Computed values

formula & case & functional & remark & ⁷³Ge quadrupolar coupling constant [MHz] & N↑ − N↓ in the atom's Voronoi cell [electrons] \\
\hline
hexagonal germanium dioxide & substitutional Al impurity at the Ge site complexed with a substitutional F impurity at the O site, charge +1, spin 1/2, about C1 symmetry, nucleus: Ge with 4 O at 1.73 to 1.74 Å, 3.54 Å from the atom with the most spin & r2SCAN on HSE06 geometries & HSE06, which gave the structure, may spread the hole too far & -6.58 & -0.002 \\